Computed values

| compound | symmetry | system | theory | remark | result | experiment |
|---|---|---|---|---|---|---|
| Ti<sub>3</sub>Ta<sub>3</sub>Ru<sub>4</sub>Cu<sub>2</sub> | P-3m1 | neutral Ru vacancy (V<sub>Ru</sub>) (8-fold site), 36-atom supercell | r2SCAN+SOC | - | electronic density of states near the Fermi level (within about 0.4 eV) 0.543 states/eV per atom | - |
| ordered In<sub>0.5</sub>Ga<sub>0.5</sub>Sb | P3m1 | (11-20) surface plane, 8.9 Å thick | MACE-MPA-0 (machine-learned potential) | - | specific surface energy 0.35 J/m² | - |
| Ca3LaSi8 | P-4m2 | Al substituting for Si (site 1 of 4), 6.25% Al | revPBE | - | electronic density of states near the Fermi level (within about 0.4 eV) 0.313 states/eV per atom | - |
| K2As2SnS6 | P-3 | neutral K vacancy, 33-atom cell, from the pure elements | PET-OMat-S (machine-learned potential) | - | formation enthalpy 2.83 eV | - |
| MgTiB<sub>4</sub> | P6/mmm | (11-20) surface plane, 7.5 Å thick | LDA | - | electronic density of states near the Fermi level (within about 0.2 eV) 0.351 states/eV per atom | - |
| PtBi2 | I4/mmm | (100) surface, 8.5 Å film | PBEsol | - | specific surface energy 0.68 J/m² | - |
| PdSi | P213 | Ge substituting for Si, 1 in 16 | r²SCAN | - | lattice parameter a 4.857 Å; mean dopant-site bond length (CN = 13) 2.842 Å; relative change in mean atomic volume 0.751 % | - |
| LiAuI<sub>4</sub> | P2<sub>1</sub>/c | 2D sheet, 2 monolayers | HSE06@PBE | - | valence band maximum below the vacuum level 6.57 eV | - |
| InGaSSe | R3m | sheet, 1 layer | PBE+D3(BJ) | - | cleavage energy E<sub>cl</sub> 0.30 J/m² | - |
| Sn<sub>3</sub>GeHfSiN<sub>8</sub> | Pm | - | GLLB-SC | doubtful | harmonic mean of the directional hole effective masses 1.824 m0 | - |
| ordered Hf<sub>0.75</sub>Zr<sub>0.25</sub>O<sub>2</sub> | I-42m | neutral native Hf interstitial (Hf<sub>i</sub>), relative to the pure elements, supercell of 24 atoms | PBE | doubtful: it includes the strain energy of another functional's geometry | formation enthalpy 5.00 eV | - |
| Na<sub>2</sub>ClF | P4/mmm | (110) surface plane, 5.3 Å thick | PBE | - | electron affinity 1.81 eV | - |
| MgCd<sub>2</sub>HgTe<sub>4</sub> | Cm | - | PBEsol | doubtful | mean high-frequency relative permittivity 9.316; orientationally averaged refractive index in the long-wavelength limit 3.052 | - |
| Ga<sub>6</sub>Te<sub>3</sub>SeS<sub>2</sub> | - | 2D sheet | rev-vdW-DF2 | doubtful | electron affinity 4.50 eV | - |
| GaAl2N3 | Cmc21 | neutral N vacancy (next to 4 Al), 24-atom cell | PBE+D3(BJ) | doubtful | net spin magnetic moment per cell 0.480 μ_B; largest local spin magnetic moment μ<sub>spin</sub> 0.154 μ_B | - |
| HfRu | - | (110)-oriented slab, thickness ≈ 11 Å | PBEsol | - | electronic density of states near the Fermi level (within about 0.2 eV) 0.590 states/eV per atom | - |
| In<sub>4</sub>TeSe<sub>2</sub>S | Cm | 2D sheet, 1-layer slab | HSE06@PBE | - | theoretical smallest valence-to-conduction band gap at the same k-point 2.005 eV | - |
| Zr<sub>2</sub>Ta<sub>5</sub>C<sub>7</sub> | C2/m | neutral Zr-on-Ta antisite (Zr<sub>Ta</sub>) (site 3 of 3), 28-atom supercell | PBE | - | electronic density of states near the Fermi level (within about 0.4 eV) 0.283 states/eV per atom | - |
| NaAgSn | P6<sub>3</sub>/mmc | In at the Sn position (In<sub>Sn</sub>), substitution level 1/12 | PBE | - | electronic density of states near the Fermi level (within about 0.4 eV) 0.379 states/eV per atom | - |
| PbSnSeTe | R3m | (11-20) surface, 6.6 Å film | HSE06@PBE | - | theoretical VBM–CBM gap 0.69 eV | - |
| Sr<sub>4</sub>HfTiZr<sub>2</sub>O<sub>12</sub> | P4/m | - | MACE-MPA-0 (machine-learned potential) | doubtful: the cell and its end members may not have kept one structure | enthalpy of mixing ΔH<sub>mix</sub> from the P4/mcc end members Sr<sub>2</sub>HfZrO<sub>6</sub> and Sr<sub>2</sub>TiZrO<sub>6</sub> 1.522 meV/atom | - |
| In<sub>2</sub>B<sub>2</sub>AsP<sub>3</sub> | Pm | Ge at the In position (Ge<sub>In</sub>) (next to 1 As and 3 P), substitution level 1/8 | PET-MAD-S 1.6 (machine-learned potential) | - | ΔE<sub>sub</sub> -0.31 eV | - |
| rock-salt LiCl | Fm-3m | - | revTPSS | - | theoretical smallest valence-to-conduction band gap at the same k-point 6.757 eV | band gap 9.4 eV (NaCl structure) |
| TaWO<sub>4</sub> | Cmmm | - | PBE | - | atomic volume 11.5 Å3/atom | - |
| In2Ga2AlP5 | Imm2 | (010) surface, 4.0 Å film | TPSS | - | electron affinity 3.62 eV | - |
| ordered W<sub>0.75</sub>Mo<sub>0.25</sub>Si<sub>2</sub> | Cmmm | neutral W vacancy (V<sub>W</sub>) (site 1 of 2), relative to the pure elements, supercell of 36 atoms | r²SCAN | - | formation enthalpy 3.53 eV | - |
| HfVO<sub>4</sub> | Cmmm | (010) surface plane, 13.3 Å thick | PBE | doubtful | specific surface energy 0.64 J/m² | - |
| FeSb<sub>2</sub> | - | (001)-oriented slab, thickness ≈ 8 Å, Ni substituted for the outermost Fe | PBE | - | theoretical VBM–CBM gap 0.00 eV | - |
| ordered PbS<sub>0.5</sub>Se<sub>0.5</sub> | R-3m | (11-20) surface plane, 6.5 Å thick | LDA | doubtful: it includes the strain energy of another functional's geometry | specific surface energy 0.79 J/m² | - |
| K2OsBr6 | Fm-3m | neutral K vacancy, 36-atom cell | PBEsol | - | average nearest-neighbor outward relaxation at the defect site 0.025 Å; largest atomic shift in the host crystal 0.025 Å | - |
| Mg5Pb | P-62m | - | optB88-vdW | - | electronic density of states near the Fermi level (within about 0.4 eV) 0.414 states/eV per atom | - |
| pyrite CuS<sub>2</sub> | - | - | LDA | - | electronic density of states near the Fermi level (within about 0.4 eV) 0.498 states/eV per atom | - |